DFT results

CrCoIrAl [F-43m] by r²SCAN => CIE 1976 lightness 77, a* -1, color parameter b* -6, C*ab 6
Ba2BN2Cl [R-3m] by r2SCAN shifted to the HSE06 gap => static refractive index n(0) 1.85, high-frequency relative permittivity 3.43, n(589 nm) 1.90, optical birefringence (λ → ∞) 0.076, birefringence Δn at 589 nm 0.088, Abbe's number 26
NiIr3Si2 [Pmc21] by r²SCAN => net magnetic moment μ 0.00 μ_B/atom
ZnAl3 [Pm-3m] by r²SCAN => ε′(633 nm) -40, ε″(633 nm) 43
KCr2Cl6 [P-31m] by r2SCAN+U+rVV10 => mean Bader atomic volume of potassium 21.6 Å3, mean Bader atomic volume of chromium 10.1 Å3, mean Bader atomic volume of chlorine 30.9 Å3
La2AsSe [R-3m] by r2SCAN+rVV10 => mean Bader effective charge QB of La 1.62 e, mean Bader effective charge QB of As -1.79 e, mean Bader effective charge QB of Se -1.44 e
Zr3Fe7Co2 [R-3m] by r²SCAN => ωp 2.72 eV, rms band velocity at the Fermi level 2.25 ×10⁵ m/s, interconnect figure of merit ρλ 18.9 ×10⁻¹⁶ Ω m², lowest free-carrier plasma energy 2.60 eV, largest intraband plasma frequency 2.96 eV, ρ0λ along the best axis 18.3 ×10⁻¹⁶ Ω m²
C13H9N2O3ReS [P-1] by r2SCAN + spin-orbit coupling => SOC-induced valence-band spin splitting 0.00 meV, valence-band spin-splitting strength αv 0.00 eV Å, magnitude of the conduction-band spin splitting 0.00 meV, CB spin-splitting coefficient α 0.00 eV Å